Crystal & Case & Theory & Net spin moment of the cell [μB] & Largest spin moment on one atom [μB] \\
\hline
BN & S substituting for N in a sheet, 1 in 16 & r2SCAN+D3(BJ) & 1 & 0.048 \\